DFT (PBEsol) predicts that the band of the Si-O stretch of O bonded to Ir and Si (one mode per cell) at the reacting site after the step O-H* + Ir(MeCp)(chd) → O-Ir(chd)* + MeCpH (chd = 1,3-cyclohexadiene) on OH-terminated α-cristobalite SiO2(101) with 4.9 single Si-OH groups per nm² (cell covering 1.6 square nanometres) (remark: the product may have lower forms) has an average bond length for the stretching mode of 1.632 Å.